α-cristobalite SiO2(101) surface with 4.9 single silanol groups per nm², band of the Si-O stretch of OH bonded to Si (mixed with the motion of the slab's own bonds; bend of OH bonded to Si; 5 modes per cell) at the reacting site before the step Ta-O-H* + HfCl4 → Ta-O-HfCl3* + HCl (earlier: TaCl5 binds at O-H and loses Cl as HCl, then H2O replaces the grafted group's Cl with OH, releasing HCl (four times)), 1.6 nm² surface cell by r2SCAN+rVV10 => mean bond length ⟨r⟩ of the stretching bonds 1.625 Å, bond-projected interatomic force constant in Cartesian coordinates 26.9 eV/Å², contrib. of named motion to band 64 %